Q: What does HSE give for Cd₂Si₂SbPAs₂ [C2]?
A: The calculated minimum direct energy gap is 1.274 eV.